Computed values

Crystal, Symmetry, Functional, Result
LaMn4Zn8, "I4/mmm, #139", PET-OMat-S (machine-learned potential), elastic stiffness constant C44 41.82 GPa; ν_H -0.032; aggregate compressional wave velocity V_P 3.318 km/s; isotropic aggregate V_S 2.383 km/s; Debye temperature Θ_D from the average sound velocity 311.1 K
V2WNb2C5, R-3m, PET-OMAD-S (machine-learned potential), elastic stiffness constant C44 182.8 GPa; ν_H 0.283; aggregate compressional wave velocity V_P 7.517 km/s; isotropic aggregate V_S 4.136 km/s; Debye temperature Θ_D from the average sound velocity 637.7 K
CsCa4AsO3, "P-6m2, #187", MACE-MPA-0 (machine-learned potential), elastic stiffness constant C44 10.97 GPa; ν_H 0.313; aggregate compressional wave velocity V_P 4.350 km/s; isotropic aggregate V_S 2.270 km/s; Debye temperature Θ_D from the average sound velocity 254.6 K
Ti2RuCu, "P4mm, #99", PET-OMat-S (machine-learned potential), elastic stiffness constant C44 78.77 GPa; ν_H 0.323; aggregate compressional wave velocity V_P 5.612 km/s; isotropic aggregate V_S 2.869 km/s; Debye temperature Θ_D from the average sound velocity 391.5 K
CoPtAl2, "P4/mmm, #123", PET-OMat-S (machine-learned potential), elastic stiffness constant C44 99.60 GPa; ν_H 0.382
Zn4InScO7, "P63/mmc, #194", SevenNet-0 (machine-learned potential), elastic stiffness constant C44 39.47 GPa
Zr4Sn2CN, "P-3m1, #164", PET-OMat-S (machine-learned potential), elastic stiffness constant C44 82.95 GPa
Mg2Al5, "I4/mmm, #139", SevenNet-l3i5 (machine-learned potential), elastic stiffness constant C44 7.84 GPa